formula, space group, functional, result
orthorhombic Zn2GaAl5, No. 63, DFT (r2SCAN), average Bader volume of Zn 17.4 Å³; average Bader volume of Ga 21.7 Å³; average Bader volume of Al 15.9 Å³
rhombohedral NaBaIr, No. 166, DFT (r2SCAN), average Bader volume of Na 54.1 Å³; average Bader volume of Ba 38.7 Å³; average Bader volume of Ir 26.7 Å³